Calculated properties

## monoclinic CaIrGe (No. 14)
r2SCAN meta-GGA results
PDOS(E_F) of calcium 3d orbitals per eV per atom of Ca: 0.18
PDOS(E_F) of iridium 5d orbitals per eV per atom of Ir: 0.35
PDOS(E_F) of germanium 4s orbitals per eV per atom of Ge: 0.024
PDOS(E_F) of germanium 4p orbitals per eV per atom of Ge: 0.24

## monoclinic Cu3Au4Ga2 (No. 12)
r2SCAN meta-GGA results
PDOS(E_F) of copper 3d orbitals per eV per atom of Cu: 0.10
PDOS(E_F) of gold 5d orbitals per eV per atom of Au: 0.10
PDOS(E_F) of gallium 4s orbitals per eV per atom of Ga: 0.14
PDOS(E_F) of gallium 4p orbitals per eV per atom of Ga: 0.41

## orthorhombic LaPd5As2 (No. 71)
r2SCAN meta-GGA results
PDOS(E_F) of lanthanum 5d orbitals per eV per atom of La: 0.50
PDOS(E_F) of lanthanum 4f orbitals per eV per atom of La: 0.091
PDOS(E_F) of palladium 4d orbitals per eV per atom of Pd: 0.43
PDOS(E_F) of arsenic 4s orbitals per eV per atom of As: 0.037
PDOS(E_F) of arsenic 4p orbitals per eV per atom of As: 0.56

## tetragonal Ba5GeSi2 (No. 140)
r2SCAN meta-GGA results
PDOS(E_F) of barium 5d orbitals per eV per atom of Ba: 0.32
PDOS(E_F) of germanium 4s orbitals per eV per atom of Ge: 0.006
PDOS(E_F) of germanium 4p orbitals per eV per atom of Ge: 0.10
PDOS(E_F) of silicon 3p orbitals per eV per atom of Si: 0.26

## orthorhombic MnTe2 (No. 58)
r2SCAN meta-GGA results
PDOS(E_F) of manganese 3d orbitals per eV per atom of Mn: 0.12
PDOS(E_F) of tellurium 5s orbitals per eV per atom of Te: 0.007
PDOS(E_F) of tellurium 5p orbitals per eV per atom of Te: 0.14

## rhombohedral Hf3Mn2Fe7 (No. 166)
r2SCAN meta-GGA results
PDOS(E_F) of hafnium 5d orbitals per eV per atom of Hf: 0.53
PDOS(E_F) of manganese 3d orbitals per eV per atom of Mn: 0.72
PDOS(E_F) of iron 3d orbitals per eV per atom of Fe: 0.50

## tetragonal CoRhPt (No. 107)
r2SCAN meta-GGA results
PDOS(E_F) of cobalt 3d orbitals per eV per atom of Co: 0.65
PDOS(E_F) of rhodium 4d orbitals per eV per atom of Rh: 0.65
PDOS(E_F) of platinum 5d orbitals per eV per atom of Pt: 0.39

## monoclinic La3PdGa3 (No. 12)
r2SCAN meta-GGA results
PDOS(E_F) of lanthanum 5d orbitals per eV per atom of La: 0.73
PDOS(E_F) of lanthanum 4f orbitals per eV per atom of La: 0.090
PDOS(E_F) of palladium 4d orbitals per eV per atom of Pd: 0.21
PDOS(E_F) of gallium 4s orbitals per eV per atom of Ga: 0.025
PDOS(E_F) of gallium 4p orbitals per eV per atom of Ga: 0.60